First-principles data

## m-phase HfO2 (P21/c), Sr dopant at 3.12% of cation sites, O vacancies at 1.56% (charge-compensating) and 1.56% (uncompensated) of O sites, unstressed, disorder represented by a single Hf31SrO62 quasirandom cell
r2SCAN+rVV10 results
average AIM (Bader) charge of Sr: 1.52 e
average AIM (Bader) charge of Hf: 2.68 e
average AIM (Bader) charge of O: -1.36 e

## polar Pca2₁ HfO2 containing Sr on 6.25% of cation sites together with compensating O-site vacancies on 3.12% of O sites, lattice-matched to the polar phase's (111) plane under +2% biaxial strain, own minimum-energy orientation, cation disorder from a single Hf30Sr2O62 SQS
r2SCAN+rVV10 results
remark: the best-oriented polar phase is strongly distorted
average AIM (Bader) charge of Sr: 1.60 e
average AIM (Bader) charge of Hf: 2.72 e
average AIM (Bader) charge of O: -1.37 e